Computed values

When LaOTeS2 [P4/nmm] is calculated with DFT (r2SCAN), the formation energy from the elements is -1.7 eV per atom. When InBi3Te4 [Pm] is calculated with r2SCAN+rVV10, the formation energy from the elements is -0.3 eV per atom. We ran r2SCAN+rVV10 on ordered Cs0.75Rb0.25H [I4/mmm] and found that its formation energy from the elements is -0.3 eV per atom. When Rh4Ba3Ge16 [I4/mmm] is calculated with DFT (r2SCAN), the formation energy from the elements is -0.4 eV per atom. When C15H14O7 [P21] is calculated with r2SCAN+rVV10, the formation energy from the elements is -0.4 eV per atom. When Sr2BiI [R-3m] is calculated with r2SCAN+rVV10, the formation energy from the elements is -1.5 eV per atom. When Sr3InO [C2/m] is calculated with r2SCAN+rVV10, the formation energy from the elements is -1.4 eV per atom. When AlAu3Ca2 [Fmmm] is calculated with DFT (r2SCAN), the formation energy from the elements is -0.7 eV per atom. We ran r2SCAN+U on CoEr2BaO5 [Pnma] and found that its formation energy from the elements is -3.2 eV per atom. We ran r2SCAN+U on UHgKBr6 [P-31c] and found that its formation energy from the elements is -1.3 eV per atom. We ran DFT (r2SCAN) on PtCdF6 [P-31c] and found that its formation energy from the elements is -1.9 eV per atom. When MnLi2NaO4 [Pmn21] is calculated with r2SCAN+U, the formation energy from the elements is -1.9 eV per atom.